Computed values

gas-phase reaction AlH2(Me-amd) → AlH2(CH3) + CH3NCNCH3, Me-amd: N,N'-dimethylacetamidinate by transition-state theory on ωB97M-V//PBE0-D3(BJ) with Lindemann falloff (remark: this method missed its lab check on main-group rates; the saddle lies below the separated products; a bond opens before this saddle, over an unknown barrier) -> log10(k$_{max}$ / s⁻¹) at 300 °C in 100 Pa N$_{2}$, with k$_{max}$ an upper bound on the rate constant -9.9
gas-phase reaction AlBrI2 → AlBrI + I by a collision-limit estimate on CCSD(T)//PBE0-D3(BJ) with Lindemann falloff (remark: not checked against measurements) -> log10(k$_{max}$ / s⁻¹) at 300 °C in 100 Pa N$_{2}$, with k$_{max}$ an upper bound on the rate constant -16.3